First-principles data

Compound  Space group  Functional  Result  measured
LiMgAgSn  F-43m  r2SCAN  cell volume per atom 19.2 Å3/atom  -
alpha-strontium cyanamide  -  r2SCAN  formation energy per atom -0.98 eV per atom  SrCN2 (phase not stated): formation enthalpy = -72.5 kcal/mol (298 K)
Ag1 Ca1 N1  I4/mmm  r²SCAN+rVV10  formation energy per atom -0.48 eV per atom  -
Mn1 Nb3 S6  P6_322  r2SCAN  formation energy per atom -1.32 eV per atom  -